Calculated properties

Compound; Case; Theory; Remark; Result
CH2N on the (10-11) surface of ruthenium; -; RPBE//rev-vdW-DF2; the same calculation in rev-vdW-DF2 missed its lab check; formation energy E_f with respect to gaseous CH4, NH3 and H2 1.21 eV
one N atom replacing one O atom in amorphous In-Zn oxide (In:Zn atomic ratio 1:3); oxygen position formerly bound to zinc at 1.93, 2.02 and 2.03 Å and indium at 2.11 Å, Fermi level at the bottom of the conduction band, relative to half a molecule each of N2 and O2; HSE06 hybrid DFT; "a learned potential made the glass; not checked against measurements, and a related check on crystals missed; a single hole may be bound too weakly; one site in one model"; charged-state formation energy (q = 0) 4.40 eV
BBr on the (321) surface of molybdenum; -; r2SCAN+rVV10//rev-vdW-DF2; "the same calculation in rev-vdW-DF2 missed its lab check; some starts fell apart, so it may be short-lived"; formation energy E_f with respect to gaseous BH3, HBr and H2 -3.08 eV
BO adsorbed on Rh(211); -; optB88-vdW//rev-vdW-DF2; the same calculation in rev-vdW-DF2 missed its lab check; formation energy E_f with respect to gaseous BH3, H2O and H2 -2.83 eV
interstitial oxygen in amorphous InGaZnO4 quenched at 270 K/ps; at a site where it rests at charge 0 as a peroxide ion, with O bonded to Zn at 1.91 Å, Ga at 2.05 Å, and O bonded to Ga at 1.98 Å, Zn at 1.99 Å, Fermi level at the conduction band minimum, against ½O2; HSE06 (relaxed in HSE06); "a learned potential made the glass; not checked against measurements, and a related check on crystals missed; one site in one model"; "charged-state formation energy (q = 0) 0.91 eV; charged-state formation energy (q = -1) -0.25 eV; charged-state formation energy (q = -2) -1.37 eV"
CH3NCH on the (111) surface of iridium; -; r2SCAN+rVV10//rev-vdW-DF2; the same calculation in rev-vdW-DF2 missed its lab check; formation energy E_f with respect to gaseous CH4, NH3 and H2 1.53 eV
CH2C(O)CHCO on the (0001) surface of cobalt; -; rev-vdW-DF2; this method missed its lab check; formation energy E_f with respect to gaseous CH4, H2O and H2 4.66 eV
O vacancy near the amorphous Al2O3/amorphous InGaZn4O7 interface; 3.8 Å deep in a-InGaZn4O7 from interface 2, bonded to 1 Ga, 1 In and 1 Zn, for EF at the valence band edge of a-InGaZn4O7 and O2 molecules as the reservoir; r2SCAN meta-GGA; "one site in one model; not checked against measurements"; "ΔHf (q = +1) 3.48 eV; ΔHf (q = 0) 4.10 eV"